Calculated properties

- low-density amorphous InGaZnO4 (5.24 g/cm³), In atom (neighbours O at 2.13, 2.15, 2.17, 2.18, 2.22 and 2.45 Å; nearest metal In at 3.22 Å; 4.48 Å from the defect) at an O vacancy (charge +1; the missing O was bonded to 2 In and 1 Zn; nearest metals In at 2.0 Å, In at 2.0 Å, Zn at 2.2 Å, Zn at 3.1 Å and Ga at 3.1 Å): DFT-r2SCAN (remark: not checked against measurements; a learned potential made the glass; this method's Ga and In couplings were 30 to 70% too small in two measured radicals; the isotropic part lacks core polarization; this form is never the stable one in HSE06) A_iso(¹¹⁵In) 90.2 MHz, ¹¹⁵In hyperfine coupling tensor principal component (smallest in magnitude) 88.4 MHz, ¹¹⁵In A-tensor principal value (middle by absolute value) 88.9 MHz, principal hyperfine parameter A_ii of ¹¹⁵In (largest in magnitude) 93.2 MHz